{"compound": "Cu (111), bare", "system": "tetrakis(dimethylamido)hafnium adsorbed on a full inhibitor layer of (dimethylamino)dimethyl(octyl)silane (bound by SiMe2(nOct)(NMe2) → SiC12H28N* + ½ H2; 1.3 per nm²), 1.48 nm² cell, gas at 10 Pa", "method": "transition-state theory on rev-vdW-DF2//r2SCAN+rVV10", "remark": "not checked against measurements; with estimated vibrations", "log10(equilibrium coverage) of the molecularly adsorbed species at 250 °C, as a fraction of sites and with reactions neglected": -9.5}
{"compound": "gas-phase reaction GeEtCl3 → GeCl3 + Et", "method": "PBE0-D3(BJ)", "bond dissociation enthalpy (BDE) at 298 K [kJ/mol]": 306.0, "reaction entropy at 298 K and 1 bar [J/(mol K)]": 189}